DFT-r2SCAN predicts that tetragonal Yb2Ru3Ga10 (space group P4/mbm) has a distance between the nearest ruthenium and gallium atoms of 2.61 Å, a dNN(Ga–Ga) of 2.64 Å and a distance between the nearest ytterbium and gallium atoms of 2.93 Å.